[r2SCAN meta-GGA] ZnTe (F-43m) with Br on 6.25% of the Te sites (1.1×10²¹ cm⁻³), periodic array of neutral dopants, at the undoped r2SCAN+rVV10 lattice, no spin-orbit coupling (remark: not checked against measurements): EF − EC (rigid-band approximation, undoped host at the same electron concentration) = 0.693 eV, D(EF) for rigid bands of the pure host at matched electron density = 7.2e+21 per eV per cm³
[r2SCAN meta-GGA] diamond (Fd-3m) with Sb on 1.56% of the C sites (2.8×10²¹ cm⁻³), periodic array of neutral dopants, at the undoped r2SCAN lattice, no spin-orbit coupling (remark: not checked against measurements): penetration of the Fermi level into the conduction band of the impurity-free host with as many electrons in a uniform positive background = 0.421 eV